First-principles data

Formula  Symmetry  Theory  Result
Pd3BiSb  C2/m, monoclinic  r2SCAN meta-GGA  interband ε2 (0.5 eV) 96; interband ε2 (0.75 eV) 58; interband ε2 (1 eV) 40; interband ε2 (1.25 eV) 29; interband ε2 (1.5 eV) 22; interband ε2 (2 eV) 16
Ba5Sb3  P63/mcm, hexagonal  r2SCAN+rVV10 shifted to the HSE06 gap  refractive index at long wavelengths 3.28; electronic permittivity 10.8; refractive index at 589 nm 3.79; birefringence at long wavelengths 0.037; birefringence at 589 nm 0.385; onset of direct absorption at 1 per μm 0.74 eV